First-principles data

compound & symmetry & system & theory & remark & result \\
\hline
C_i near the nitrided SiO$_2$/4H-SiC(11$\bar{2}$0) interface & - & 0.9 Å deep in the 4H-SiC at interface 2, +2 charge state bonded to 1 C + 2 Si, -2 charge state bonded to 4 Si & r2SCAN & one site in one model; a metastable level in HSE06; the defect moves or rebonds away from this site; not converged with the cell's size; the same calculation in HSE06 missed its lab check & E$_t$ − E$_v$ (0/-1), 4H-SiC 1.98 eV; E$_t$ − E$_v$ (-1/-2), 4H-SiC 1.57 eV \\
Si–O bond cleavage in Si(OH)$_2$F-OSiH$_3$ (a cluster model of SiO$_2$) by H$_3$PO$_4$ together with H$_3$O⁺ in aqueous solution & - & 3 more waters included explicitly, 1 mol dm⁻³ etchant with its components already associated, proceeds associatively & PBE0-D3(BJ)/SMD//B3LYP-D4 & this method missed its lab check; the change with temperature is unreliable & log10 of the pseudo-first-order Eyring rate constant per bond in s⁻¹ at 80 °C and 1 mol/L preassociated etchant 0.8; log10 of the pseudo-first-order Eyring rate constant per bond in s⁻¹ at 160 °C and 1 mol/L preassociated etchant 0.9 \\
Nb$_4$N$_3$ & I4/mmm & O bound to the Nb vacancy, the lowest of the inequivalent Nb sites, O next to 5 Nb, host N displaced off the lattice sites, including the vacancy's formation, O taken from O2 gas, removed Nb referred to the pure element & r2SCAN+rVV10 on rescaled r2SCAN geometries & not checked against measurements & solution energy E$_{sol}$ excluding zero-point energy -2.37 eV; impurity solution energy after r2SCAN zero-point correction -2.35 eV \\
pristine Ge(100) in the p(2×2) asymmetric-dimer structure & - & band of the skeletal bend at Ge bonded to three Ge and N (mixed with the motion of the slab's own bonds; skeletal bend at N bonded to two C and Ge; one mode per cell) at the reacting site after the step Hf(NMe2)4 → Hf(NMe2)3* + NMe2*, in-plane cell area of 1.3 nm² & r2SCAN+rVV10 & the product may have lower forms & portion of the band attributable to the stated motion 30 % \\
Hf(NMe2)4 adsorbed on fluorinated monoclinic ZrO2(001), with 7.5 bridging F per nm² & - & adsorbed as the whole molecule, 0.93 per square nanometre & RPBE-D3//r2SCAN+rVV10 & not checked against measurements & adsorbate binding energy E$_b$ (more negative = stronger binding) -2.52 eV \\
Sn adatom defect on a suspended 1T-HfS$_2$ monolayer & - & - & rev-vdW-DF2 & depends on the cell's size; a carrier spreads over the cell; not checked against measurements & charge-neutral formation energy, α-Sn reference 0.94 eV \\
cleavage of the Ge–Si bond by aqueous HF$_2$⁻ in the Ge(OH)F$_2$-SiH$_3$ cluster model of SiGe & - & 3 additional explicit water molecules, 1 M etchant, associative mechanism & ωB97M-V/C-PCM//B3LYP-D4 & this method missed its lab check; ωB97M-V's barriers for Ge and SiGe are far above those from measured etch rates & effective activation Gibbs energy at 25 °C (maximum rise above the lowest preceding minimum, reactants and off-path minima included) 150.1 kJ mol⁻¹; log10(k$_{Eyring}$/s⁻¹) per bond at 25 °C with 1 mol/L etchant -13.5 \\
Ga3AlP4 & P-43m & Ag on Al's site, an ordered alloy & r2SCAN & this charge state isn't settled & net atomic charge of Ag from Bader analysis, defect charge state 0 0.18 e \\
diamond cubic Si & Fd$\bar{3}$m & F-Pt pair ($\mathrm{F_{i}}$–$\mathrm{Pt_{Si}}$), total magnetic moment 1 μB for q = 0 and 0 μB for q = -1, metastable configuration at q = -1 & HISS & - & mass-weighted lattice relaxation ΔQ between the 0 and -1 charge states 1.97 amu^½ Å; maximum atomic displacement between charge states 0 and -1 0.10 Å \\
GeSe$_2$ with an amorphous structure & - & reaction Se-Se + H2S → Se-SH + H-Se of one molecule with one Se-Se bond, at one 2.34 Å bond picked for a low transition state and for a low product, with the attacked Se bonded to 1 Se and 1 Ge, and the leaving Se to 1 Se and 1 Ge at an angle of 101° to the bond, in the product & r2SCAN+rVV10 & a learned potential made the glass & Bader charge on the attacked Se atom -0.10 e; Bader charge on the leaving Se atom -0.17 e; Bader charge on the S atom of the molecule -0.12 e; Bader effective charge of the H atom that undergoes transfer -0.04 e \\
RhAl & Pm-3m & Bi migration by the vacancy mechanism, on Rh's site, paired with a vacancy of Rh & r2SCAN & this method missed its lab check; may not be converged with the cell's size; an upper bound & activation energy of diffusion at a fixed vacancy concentration 3.01 eV \\
F dopant at the O site of amorphous Ga-Zn-O with cation ratio Ga:Zn = 2:1 & - & at the position of a host O atom formerly bound to Ga (1.89 Å), Ga (1.93 Å) and Ga (1.96 Å) & r2SCAN & a learned potential made the glass; not checked against measurements; one site in one model; one of its charges may have a lower form; includes a lasting rearrangement of the glass & E$_c$ − ε(+1/−1) -0.29 eV \\
B3 AlAs & - & Au in an interstitial position ($\mathrm{Au_{i}}$), in the lowest-energy configuration along its migration path & HSE06 & a rival form or path lies close; not checked against measurements & ΔV$_{rel}$ (q = +1, E$_F$ = E$_V$) 18.5 Å3; relaxation volume of the defect with charge +1, electron chemical potential at the CBM 15.1 Å3 \\
Co interstitial in a-Y$_2$O$_3$ & - & net charge -1, Fermi energy at midgap, cell average over ground-state sites & PBEsol on r2SCAN geometries & not checked against measurements; a learned potential made the glass; charge or spin leaves the guest in some cells; an electronic state is unsure; the glass settled further in some cells & solution energy relative to bulk Co 3.71 eV; solution energy (atomic Co reference) -2.11 eV \\
amorphous SiO$_2$ slab carrying 4.1 F atoms per nm² of surface & - & etch step (*O)3SiF + CH3F(g) → (*O)2SiF2 + *OCH3 (CH3F breaking the Si-O back bond), reacting Si: initial d(Si-F) = 1.56 Å, d(Si-O) = 1.61, 1.62, 1.64 Å, 1.61 Å bond broken, 1.45 nm² supercell & r2SCAN+rVV10 & this method missed its lab check on barriers; one patch of a glass that a learned potential made; one site of one small amorphous model; other bonds change too; the surface is metastable, as it has a lower form & ΔE‡ relative to the adsorbed reactants 2.63 eV; E(TS) − E(separated reactants) 2.28 eV; reverse energy barrier ΔE‡ relative to an intermediate 1.79 eV; effective barrier (largest energy rise from an earlier to a later state along the pathway) 2.63 eV \\
Si$_4$O$_5$N$_2$ with an amorphous structure & - & reaction Si-N + HCl → Si-Cl + H-N of one molecule with one Si-N bond, one 1.75 Å bond picked for low TS energy and forming Si–N–Si angles of 115° and 129°, with 2 O and 2 N on the attacked Si and 3 Si on the leaving N & rev-vdW-DF2 on r2SCAN+rVV10 geometries & not checked against measurements; a learned potential made the glass & initial-state energy (molecule next to the bond) referenced to the free gas and the bare glass -0.44 eV \\
layered hexagonal (held flat) Al0.67Sc0.33N with Y on 16.7% of the cation sites & - & clamped to the wurtzite phase's (0001) plane at +1% biaxial strain, one quasi-random Al24Sc16Y8N48 cell & r2SCAN+rVV10 & not checked against measurements & relative energy with respect to the wurtzite film 131.6 meV per formula unit \\
bare TiN(100) & - & O atom (in OH; bonded to H, and to Ti of the surface) of the adsorbed product of the step H2O → OH* + H* (H2O dissociates at a bond to H), coverage 0.86 per nm² & PBEsol ΔSCF on r2SCAN+rVV10 geometries & not checked against measurements; the product may have lower forms & shift in O 1s core ionisation energy (binding energy plus adsorbate-free surface work function) relative to oxygen attached to 2 H in H$_2$O gas -6.34 eV \\
reaction Mo(N(CH3)2)4* → Mo(CH3NCH2)(N(CH3)2)3* + H* on Mo(321) precovered with 3.0 N(CH3)2 per nm² & - & in-plane cell area 1.67 nm² & harmonic transition-state theory on RPBE//rev-vdW-DF2 & may be too fast, as any rise to the separated fragments isn't counted & log10 of the unblocked reaction probability per gas-surface encounter at 300 °C (no blocking by the layer) -40.9 \\
reaction Al(EtCp)Cl2* → AlCl2* + (EtCp)* on Al/Co-terminated CoAl(110) & - & - & r2SCAN+rVV10//rev-vdW-DF2 & the same calculation in rev-vdW-DF2 missed its lab check; an adsorbate's ring lies on the surface, and has nearly left its metal; the energy of spin polarization is rev-vdW-DF2's; the program warned about an electronic state; the slab's lower magnetic state isn't used & reaction barrier measured from the adsorbed reactant 0.69 eV \\
reaction Mo((CH3)3CN)2(N(CH3)2)2* → Mo((CH3)3CN)2(CH3NCH2)(N(CH3)2)* + H* on Si-terminated tetragonal MoSi2(112) precovered with 4.8 Cl per nm² & - & in-plane cell area 1.65 nm² & harmonic transition-state theory on RPBE//rev-vdW-DF2 & the surface itself rearranges; the layer rearranges into a higher form than its reference, and a lower one may exist; may be too fast, as any rise to the separated fragments isn't counted; the reactant is unbound in this method, so this means little & log10 of the rate constant of the forward reaction in s⁻¹ at 200 °C -20.2; log10 of the rate constant of the forward reaction in s⁻¹ at 300 °C -14.8; log10 of the rate constant of the forward reaction in s⁻¹ at 400 °C -11.0 \\
cubic GaP & - & Ta at the Ga position ($\mathrm{Ta_{Ga}}$), defect charge 0, spin quantum number 1, point symmetry close to -43m (T$_d$) & HSE06 & - & combined contribution of all gallium atoms to the net spin magnetisation 0.31 electrons; combined contribution of all phosphorus atoms to the net spin magnetisation 0.31 electrons; combined contribution of all tantalum atoms to the net spin magnetisation 1.38 electrons \\
an In dangling bond (backed by two As and one O) near the interface of HfO2 on In-terminated InAs(001) & - & 0.3 Å into the InAs from interface 1, the upper cation-terminated (001) face of InAs against HfO2, total charge 0, reaction: among the atoms of In• + HF, a step that breaks As-In and F-H and forms As-H & LC-ωPBE & one path at one site in one model; a more direct path may be much lower; not checked against measurements & E$_{TS}$ − E(DB⁰) − E(HF, gas) 0.31 eV \\
amorphous In-Ga-Zn oxide (In:Ga:Zn = 1:2:1) & - & Zn atom (bonded to 5 O; to 4 O without the defect; 3.70 Å from the defect) at an O vacancy with one H 3.9 Å away (charge -1; as H on metal; the missing O was bonded to 1 In and 2 Ga; the metals nearest to the vacant site are In at 1.4 Å, Ga at 1.7 Å, Zn at 2.2 Å, Ga at 2.8 Å and Zn at 3.6 Å) & r2SCAN & such values missed their lab check; a learned potential made the glass; metals trap two of the electrons, and in HSE06 such forms are almost never as stable as charge +1 & ⁶⁷Zn quadrupole coupling constant (C_Q) -24.0 MHz; η$_Q$ 0.29 \\
N diffusion along the coincidence interface of Ru(0001) with Ta-terminated WC-type TaN(0001) & - & surface cell ratio 16:13, misorientation 13.9°, ε1 = 2.2% and ε2 = 2.2% in TaN & PBEsol & the same calculation in r2SCAN missed its lab check; an idealized interface & energy of substitutional N above the most favourable N configuration there 2.41 eV; excess energy of N on an interstitial site over the most favorable N configuration there 0.00 eV \\
aqueous-phase scission of the gallium–phosphorus bond in Ga(OH)$_2$(H$_2$O)-PH$_2$ (a molecular model for GaP) by H$_3$PO$_4$ & - & pathway with the entering group first bound to the metal, at 1 M etchant with 3 more explicit waters & r2SCAN-D4/SMD//B3LYP-D4 & this method missed its lab check; the metal has fewer neighbors than in many solids, so may react far more easily than its film; the metal may hold too few waters; ωB97M-V's barriers on metals are below measured ones & log10(k$_{Eyring}$/s⁻¹) per bond at 25 °C with 1 mol/L etchant 3.5 \\
alpha-quartz GeO$_2$ & P3$_1$21 & F-Al pair ($\mathrm{F_{O}}$–$\mathrm{Al_{Ge}}$), lowest-energy configuration for each charge state & DD-r2SCAN & not checked against measurements & lowest principal elastic dipole moment at charge 0 (positive sign: defect expands the lattice) -0.7 eV; intermediate eigenvalue of the elastic dipole tensor in charge state 0 (positive for lattice expansion) 0.7 eV; elastic dipole tensor, max. principal value (q = 0, > 0 for expansion) 3.1 eV \\
α-As$_2$Te$_3$ & C2/m & K at the As position ($\mathrm{K_{As}}$), 4i lattice site, nearest-neighbour shell of 3 Te atoms, mean separation 2.67 Å & r2SCAN+rVV10 & - & net atomic charge of K from Bader analysis, defect charge state 0 0.76 e; net atomic charge of K from Bader analysis, defect charge state -2 0.73 e \\
fluorinated monoclinic HfO2(-111), with 18.3 F per nm² & - & surface Hf atom (bonded to 4 F and O, and to 2 N of the adsorbate; 0.4 Å above the adsorbate-free surface's top heavy atom) beside intact adsorbed Ta(NMe2)5, coverage 0.76 per nm² & HSE06 ΔSCF on r2SCAN+rVV10 geometries & its lab check passed, but had no case like this; the surface is metastable, as it has a lower form; a bond of the surface opens; less sure for a transition metal in a compound & Hf 4f7/2 CLS relative to the substrate component 0.76 eV \\
In-Ga-O in the amorphous phase (In:Ga at. ratio 1:1) & - & O atom (bonded to 3 In; 2.53 Å from the defect) at an O vacancy holding two H (charge 0; as two H on metals; the missing O was bonded to 3 Ga; nearest metals Ga at 1.6 Å, Ga at 2.1 Å, Ga at 2.4 Å, In at 3.3 Å and Ga at 3.4 Å) & r2SCAN & such values missed their lab check; a learned potential made the glass; includes a lasting rearrangement of the glass & ¹⁷O quadrupolar coupling constant C_Q 5.16 MHz; η$_Q$ 0.25 \\
gaseous MgCp(CF3)⁺ & - & doublet, cation of: (cyclopentadienyl)(trifluoromethyl)magnesium & ωB97X-D3(BJ) & - & ZPVE 2.564 eV \\
hexagonal GaN & - & F-Be pair ($\mathrm{F_{N}}$–$\mathrm{Be_{Ga}}$), lowest-energy configuration for each charge state & DD-r2SCAN & not checked against measurements & ΔV$_{rel}$ (q = -1, E$_F$ = E$_V$) -2.0 Å3; relaxation volume of the defect with charge -1, electron chemical potential at the CBM -8.0 Å3; sensitivity of the defect formation energy to biaxial tensile strain in the (001) plane, charge state -1, electron chemical potential at the VBM 62 meV/%; strain derivative of the defect formation energy for uniaxial stress along [100] (tensile strain positive), charge state -1, E$_F$ at the VBM, minimum over defect orientations -48 meV/%; max. dE_f/dε over orientations (uniaxial stress ∥ [100], tensile ε > 0, q = -1, E$_F$ = E$_{VBM}$) 158 meV/% \\